First-principles data

Crystal; Space group; Functional; Result
Na4 Se5 U1; I4/m; r2SCAN+rVV10 shifted to the HSE06 gap; "refractive index at 589 nm (across c) 3.14; refractive index at 589 nm (along c) 2.40"
Na3 S8 U1 Y3; R3̄m; r2SCAN shifted to the HSE06 gap; "refractive index at 589 nm (across c) 2.24; refractive index at 589 nm (along c) 2.07"
O7 Sb1 Y3; P1̄; r2SCAN shifted to the HSE06 gap; "refractive index at 589 nm (at 51° from a) 1.94; refractive index at 589 nm (at 30° from c) 1.94; refractive index at 589 nm (at 31° from b) 1.96"
Fr3 Ge1 S3; C2/m; r2SCAN+rVV10 shifted to the HSE06 gap; "refractive index at 589 nm (at 25° from a) 2.12; refractive index at 589 nm (along b) 2.14; refractive index at 589 nm (at 50° from c) 2.18"
CdZnS2; Cm; r2SCAN shifted to the HSE06 gap; "refractive index at 589 nm (along b) 2.42; refractive index at 589 nm (perpendicular to the bc plane) 2.42; refractive index at 589 nm (along c) 2.44"
RbFeNbSe3; P21/m; r2SCAN shifted to the HSE06 gap; "refractive index at 589 nm (along b) 2.76; refractive index at 589 nm (at 8° from a) 2.84; refractive index at 589 nm (nearly perpendicular to the ab plane) 2.97"
Na1 P1 Zn1; P4/nmm; r2SCAN shifted to the HSE06 gap; "refractive index at 589 nm (across c) 3.18; refractive index at 589 nm (along c) 2.94"
Bi1 Cd1 Cl6 Cs1; P312; r2SCAN+rVV10 shifted to the HSE06 gap; "refractive index at 589 nm (across c) 1.83; refractive index at 589 nm (along c) 1.81"
Sr2TaO3N; Immm; r2SCAN shifted to the HSE06 gap; "refractive index at 589 nm (along a) 2.11; refractive index at 589 nm (along b) 2.68; refractive index at 589 nm (along c) 2.16"
C₈H₅F; P2₁; r2SCAN+rVV10 shifted to the HSE06 gap; "refractive index at 589 nm (nearly perpendicular to the ab plane) 1.59; refractive index at 589 nm (along b) 1.95; refractive index at 589 nm (at 5° from a) 2.05"
SnGeTe2; R3m; r2SCAN+rVV10 shifted to the HSE06 gap; "refractive index at 589 nm (across c) 5.90; refractive index at 589 nm (along c) 5.02"
SrGdCoO4; I4mm; r2SCAN+U shifted to the HSE06 gap; "refractive index at 589 nm (across c) 2.30; refractive index at 589 nm (along c) 2.34"